Simulation summary

| compound | method | result |
|---|---|---|
| H\|Ge1Si2\|H with 24×10¹² electrons per cm² | Our DFT code (LDA, rigid bands) | Stark shift ΔE$_{g}$ 73 meV; V$_{g}$ 2.44 V; capacitive equivalent thickness 1.67 nm |
| CH3\|Ge1Si1\|H at −1% strain with 8.5×10¹² holes per cm² | Our DFT code (LDA, charged gate) | Stark shift ΔE$_{g}$ 53 meV |
| Br–Si$_{5}$–H (strain ε = +3%, hole density p$_{s}$ = 2.4×10¹³ cm⁻²) | VASP (PBE, rigid bands) | Stark shift ΔE$_{g}$ 19 meV; capacitive equivalent thickness 1.56 nm |
| H\|Si3\|Cl at −2.5% strain with 19.5×10¹² electrons per cm² | VASP (PBE, rigid bands) | Stark shift ΔE$_{g}$ -45 meV |
| H/Ge$_{3}$/Br under 1.5% compressive strain with a hole density of 8×10¹² cm⁻² | Our DFT code (LDA, rigid bands) | Stark shift ΔE$_{g}$ -55 meV |
| H\|Ge2Si1\|H at −0.98% strain with 6×10¹² electrons per cm² | r2SCAN meta-GGA | Stark shift ΔE$_{g}$ 81 meV; V$_{g}$ 1.72 V; capacitive equivalent thickness 1.85 nm |
| H\|Si1Ge1\|Cl at −2.8% strain with 12×10¹² electrons per cm² | Our DFT code (LDA, charged gate) | Stark shift ΔE$_{g}$ -68 meV; capacitive equivalent thickness 1.63 nm |
| H\|Si6\|H at +1.5% strain with 8×10¹² holes per cm² | Our DFT code (LDA, charged gate) | Stark shift ΔE$_{g}$ -77 meV |
| NC\|Si2\|CH3 at +1.9% strain with 25×10¹² electrons per cm² | r2SCAN meta-GGA | Stark shift ΔE$_{g}$ 12 meV; V$_{g}$ -0.844 V; capacitive equivalent thickness 1.68 nm |
| CN\|Si3Ge1\|H at +1% strain with 12×10¹² holes per cm² | VASP (PBE, rigid bands) | Stark shift ΔE$_{g}$ -133 meV; capacitive equivalent thickness 1.88 nm |
| F/Si$_{5}$/CN film stretched by 2% at a hole doping level of 2×10¹³ cm⁻² | Quantum ESPRESSO (PBE, charged gate) | Stark shift ΔE$_{g}$ -13 meV; capacitive equivalent thickness 1.78 nm |
| H/Si$_{2}$/H (strain ε = −1%, hole density p$_{2D}$ = 15×10¹² cm⁻²) | Our DFT code (LDA, rigid bands) | Stark shift ΔE$_{g}$ -5 meV; V$_{g}$ -1.53 V; capacitive equivalent thickness 1.68 nm |
| F/Si$_{4}$/CH3 stack (+1.5% strain, 1.7E13 holes/cm²) | VASP (PBE, rigid bands) | Stark shift ΔE$_{g}$ 3 meV |
| F\|Ge2Si4\|CH3 with 12×10¹² electrons per cm² | Our DFT code (LDA, charged gate) | Stark shift ΔE$_{g}$ 185 meV; capacitive equivalent thickness 1.97 nm |
| Cl\|Si3\|H at +2.2% strain with 16×10¹² electrons per cm² | VASP (PBE, rigid bands) | Stark shift ΔE$_{g}$ 23 meV; capacitive equivalent thickness 1.58 nm |
| Cl\|Si1Ge2Si1\|NC at −2% strain with 10.5×10¹² holes per cm² | Quantum ESPRESSO (PBE, charged gate) | Stark shift ΔE$_{g}$ -16 meV; V$_{g}$ -1.28 V; capacitive equivalent thickness 1.62 nm |
| Br\|Ge2\|Br at −1% strain with 5×10¹² holes per cm² | VASP (PBE, rigid bands) | Stark shift ΔE$_{g}$ -6 meV; V$_{g}$ -0.975 V; capacitive equivalent thickness 1.53 nm |
| F\|Ge2\|F at +3% strain with 5×10¹² electrons per cm² | VASP (PBE, rigid bands) | Stark shift ΔE$_{g}$ -12 meV |
| H\|Si1Ge2Si1\|CH3 at +1.6% strain with 21×10¹² electrons per cm² | r2SCAN meta-GGA | Stark shift ΔE$_{g}$ -17 meV; V$_{g}$ 2.66 V; capacitive equivalent thickness 1.70 nm |
| CN\|Si1Ge1Si1\|F with 20×10¹² holes per cm² | VASP (PBE, rigid bands) | Stark shift ΔE$_{g}$ 10 meV; V$_{g}$ -5.50 V; capacitive equivalent thickness 1.79 nm |
| H\|Ge5\|F at +1.5% strain with 6×10¹² holes per cm² | r2SCAN meta-GGA | Stark shift ΔE$_{g}$ -111 meV |
| H\|Ge5\|F at −0.5% strain with 6×10¹² holes per cm² | Quantum ESPRESSO (PBE, charged gate) | Stark shift ΔE$_{g}$ -95 meV |
| H–Ge$_{3}$–Cl film strained by +1% at an areal hole concentration of 1.65×10¹³ cm⁻² | VASP (PBE, rigid bands) | Stark shift ΔE$_{g}$ -65 meV |
| H/Ge$_{1}$Si$_{1}$Ge$_{3}$/H (strain ε = −2.5%, electron density N$_{s}$ = 15×10¹² cm⁻²) | r2SCAN meta-GGA | Stark shift ΔE$_{g}$ -129 meV |
| F/Ge$_{1}$Si$_{2}$/CH3 stack (+1.5% strain, 1.7E13 holes/cm²) | Quantum ESPRESSO (PBE, charged gate) | Stark shift ΔE$_{g}$ 95 meV; capacitive equivalent thickness 1.76 nm |
| H\|Si4\|H at +1.5% strain with 16×10¹² holes per cm² | r2SCAN meta-GGA | Stark shift ΔE$_{g}$ -33 meV; V$_{g}$ -1.71 V; capacitive equivalent thickness 1.76 nm |
| Br\|Ge5\|H at −2% strain with 25×10¹² holes per cm² | Our DFT code (LDA, rigid bands) | Stark shift ΔE$_{g}$ 22 meV; capacitive equivalent thickness 1.53 nm |
| Br/Ge$_{1}$Si$_{4}$/H slab (ε = −2.6%, n$_{s}$ = 1.2×10¹³ electrons/cm²) | r2SCAN meta-GGA | Stark shift ΔE$_{g}$ 163 meV; capacitive equivalent thickness 1.52 nm |
| H/Si$_{5}$/H (strain +2.1%, 2.5E13 holes/cm²) | r2SCAN meta-GGA | Stark shift ΔE$_{g}$ -59 meV |
| CN\|Si2Ge2Si2\|H at −3% strain with 11×10¹² electrons per cm² | Our DFT code (LDA, charged gate) | Stark shift ΔE$_{g}$ -55 meV; V$_{g}$ -2.82 V; capacitive equivalent thickness 1.77 nm |
| H\|Si2\|H at −1% strain with 15×10¹² electrons per cm² | r2SCAN meta-GGA | Stark shift ΔE$_{g}$ -6 meV; capacitive equivalent thickness 1.66 nm |
| Cl\|Si3\|H at −2.1% strain with 20×10¹² holes per cm² | r2SCAN meta-GGA | Stark shift ΔE$_{g}$ 16 meV |